{"compound": "δ-MgB2H8", "system": "(100)-plane biaxial strain: +0.5%", "method": "r2SCAN meta-GGA", "reciprocal of the direction-averaged inverse hole effective mass [m0]": 1.907, "strain energy [meV atom⁻¹]": 0.001, "average in-plane stress (σxx + σyy)/2 (tensile > 0) [GPa]": 0.214}
{"compound": "tetragonal FeCaF4", "space_group": "I4/mcm", "method": "AM05+U", "magnetic moment per atom [μ_B/atom]": 0.67}